| crystal | symmetry | case | functional | remark | magnetization M [μB/atom] |
|---|---|---|---|---|---|
| hexagonal Ni6ZnIn | P-6m2, hexagonal | FM state | r2SCAN | - | 0.3 |
| tetragonal Cu5CoAl4 | P4/mmm, tetragonal | - | r2SCAN | doubtful: it relaxed to a cell whose proportions differ from the given one's by over 8% | 0.2 |
| trigonal Cr2BiTe6 | P-31m, trigonal | FM state | r2SCAN | - | 0.5 |
| tetragonal Pd9NiAg2 | P4/mmm, tetragonal | -2% isotropic strain within the (001) plane | r2SCAN | doubtful: the k-mesh, or the interpolation on it, may be too coarse | 0.2 |
| monoclinic HfVO4 | C2/m, monoclinic | - | MGGAC | - | 0.2 |
| tetragonal CrPt6Tl | P4/mmm, tetragonal | - | revTPSS | - | 0.3 |
| tetragonal LuVNO | P4/mmm, tetragonal | +4.5% isotropic strain within the (001) plane | TASK | - | 0.0 |
| cubic CmPd3 | Pm-3m, cubic | +1.5% uniaxial strain parallel to [110] | r2SCAN | - | 0.0 |